[HSE06 on r2SCAN geometries] amorphous InGaZnO4, O atom (neighbours Ga at 1.91 Å (which has 4 O), In at 2.08 Å (4 O), In at 2.16 Å (5 O), Zn at 2.25 Å (6 O); 2.68 Å from the defect) at an O vacancy (charge +1; the missing O was bonded to 2 In and 2 Ga; nearest metals In at 2.0 Å, Ga at 2.1 Å, Ga at 2.3 Å, In at 2.6 Å and Zn at 2.9 Å) (remark: not checked against measurements; a learned potential made the glass; it may ionize in a larger cell; this form is never the stable one in HSE06): one-third of the trace of the ¹⁷O hyperfine tensor = -65.0 MHz, ¹⁷O HFC tensor principal value of least magnitude = -56.9 MHz, intermediate-magnitude principal value of the ¹⁷O hyperfine tensor = -57.7 MHz, oxygen-17 principal hyperfine parameter A of largest magnitude = -80.2 MHz